r2SCAN run on filled beta-Mn-type Mo₃Pd₂N finished: density of states N(E) averaged over approximately EF ± 0.4 eV = 0.512 states/eV per atom
HSE06 run on InGa₄P₅(112̄0) surface (space group R3m), 7.8 Å thick film finished: calculated minimum direct band gap = 2.373 eV
r2SCAN run on CaYPd₈B₂ (space group P3̄1m), neutral vacancy on the boron sublattice, supercell size: 36 atoms, reference: pure elements finished: energy of formation = 0.95 eV
PBEsol+DMFT run on MnAuCuAl(110) surface (space group F4̄3m), 6.5 Å thick film finished: calculated energy gap = 0.00 eV
SevenNet-0 (machine-learned potential) run on BaMgZn2Ga2 (space group P-3m1), Al substituting for Zn, 1 in 18 finished: substitution energy E_sub = 0.04 eV
PBEsol run on Ti₂IrNiCu₂Al₂ (space group P4̄m2) finished: density of states N(E) averaged over approximately EF ± 0.4 eV = 0.569 states/eV per atom
r2SCAN+D3(BJ)-ATM run on AlZrTaO6 (space group P42nm), (100) surface, 7.0 Å film finished: surface energy = 1.54 J/m^2
r2SCAN run on Ti2WMn3 (space group P4/mmm), neutral Mn-on-Ti antisite, 24-atom cell (remark: doubtful) finished: mean outward relaxation of the nearest neighbours around the defect = -0.005 Å, largest host-atom relaxation distance = 0.051 Å
optB88-vdW run on HfZrMoRh (space group P4mm), Ag substituting for Rh, 1 in 8 (remark: doubtful: it includes the strain energy of another functional's geometry) finished: substitution energy E_sub = 1.56 eV
HSE06 run on VCoGe (space group Pnma) finished: atomic volume = 12.4 A^3/atom
PBEsol run on Ca₂MgHf₉N₃ (space group P3̄m1) finished: atomic volume = 18.2 A^3/atom
rMS-RPBEl run on La₄Ag₃Au (space group Pm) (remark: doubtful: it includes the strain energy of another functional's geometry) finished: ΔEf = -0.44 eV per atom
LDA run on YbVO4 (space group I41/amd), (100) surface, 3.5 Å film (remark: doubtful) finished: work function φ = 7.03 eV
r2SCAN+D3(BJ) run on YSc₂Pd₃(110) surface (space group P4/mmm), 7.1 Å thick film finished: density of states N(E) averaged over approximately EF ± 0.2 eV = 0.654 states/eV per atom
PBEsol run on ZrNb₅Au₂ (space group P4̄m2) finished: calculated energy gap = 0.00 eV
optB88-vdW run on Pd9AgSn2 (space group P4/mmm) finished: density of states N(E) averaged over approximately EF ± 0.4 eV = 0.751 states/eV per atom
r2SCAN+rVV10 run on Pd₅Al₃ (space group Pbam), nickel substituting for aluminum (8-fold site), 1 out of 12 finished: density of states N(E) averaged over approximately EF ± 0.4 eV = 0.277 states/eV per atom
PBEsol run on TaNb₃As₂P₂ (space group C2), neutral vacancy on the arsenic sublattice (site 1 of 2), 32-atom supercell finished: density of states N(E) averaged over approximately EF ± 0.4 eV = 0.382 states/eV per atom
r2SCAN run on Sr3Ti2RuO9 (space group P-3m1), Ba substituting for Sr (site 2 of 2), 1 in 6 finished: substitution energy E_sub = 0.28 eV
PBEsol run on Co₄Pt (space group I4/m) finished: B0 = 244 GPa
MS-B86bl run on MgHg₂Te₃(010) surface (space group Cc), 6.9 Å thick film (remark: doubtful: it includes the strain energy of another functional's geometry) finished: surface energy = 0.18 J/m^2
r2SCAN+D3(BJ)-ATM run on ZnTiN2 (space group I-42d), C substituting for N, 1 in 16 finished: total magnetization of the cell = 1 Bohr magnetons, maximum local spin moment = 0.386 Bohr magnetons
AM05 run on InAl₃P₃Sb (space group R3m), neutral vacancy on the aluminum sublattice (next to 1 P and 3 Sb), 32-atom supercell finished: maximum local spin moment = 0.210 Bohr magnetons
MACE-MPA-0 (machine-learned potential) run on Al₅P₂AsSb₂ (space group R3m) finished: G_Hill = 30.27 GPa, Young's modulus (Voigt–Reuss–Hill average) = 79.66 GPa, C11 = 117.5 GPa, C12 = 50.12 GPa, C13 = 46.75 GPa, C33 = 127.1 GPa